Calculated properties

trigonal Sr3Fe2SnO9 in P-3m1 | r2SCAN+U | log-log slope of magnetic moment versus volume 0.33 | modulus of hydrostatic compression 158 GPa
orthorhombic NaHgAs in Fddd | DFT-HSE06 | calculated direct gap E_g^dir 1.84 eV | calculated SOC-corrected band gap 1.35 eV | calculated min. direct gap (incl. SOC) 1.83 eV
monoclinic SrYAgSe3 in P21/m | r2SCAN+rVV10 | Ag-site V_zz 3.14 ×10²¹ V/m² | quadrupole asymmetry parameter for silver 0.08 | Sr-site V_zz -1.80 ×10²¹ V/m² | quadrupole asymmetry parameter for strontium 0.76 | Sr NQCC (absolute value) 13.3 MHz | position of the highest-frequency peak in the strontium NQR spectrum 2.11 MHz
tetragonal CsTl2Br2Cl in I4/mmm | r2SCAN+rVV10 | calculated direct gap E_g^dir 3.09 eV | calculated SOC-corrected band gap 2.77 eV
orthorhombic CsBa2I5 in Immm | r2SCAN+rVV10 | energy separation between the two highest valence bands 0.10 eV
orthorhombic YIn in Cmcm | DFT-r2SCAN | Y 4d partial density of states at the Fermi level per eV per Y atom 0.90 | In 5s partial density of states at the Fermi level per eV per In atom 0.010 | In 5p partial density of states at the Fermi level per eV per In atom 0.28
orthorhombic Sc6IrGa2 in Immm | DFT-r2SCAN | electronic density of states at the Fermi level N(E_F) 0.50 per eV per atom
tetragonal Rh4AuAl5 in P4/mmm | DFT-r2SCAN | Rh 4d partial density of states at the Fermi level per eV per Rh atom 0.33 | Au 5d partial density of states at the Fermi level per eV per Au atom 0.071 | Al 3p partial density of states at the Fermi level per eV per Al atom 0.15